Computed values

1. rhombohedral NiRu₃Sc₂ (space group R3̄m): DFT-LDA E_f -0.41 eV per atom
2. rhombohedral As₂BeK₃Rb (space group R3m): GGA-PBEsol lowest optical phonon frequency at Γ (imaginary shown as negative) 39.81 cm⁻¹
3. RbNaCdS2 (space group I-4m2): PBEsol+D3(BJ) theoretical E_gap 1.48 eV
4. tetragonal BaGaSnZn₂ (space group I4mm): vdW-DF-cx density of states N(E) averaged over approximately EF ± 0.2 eV 0.331 states/eV per atom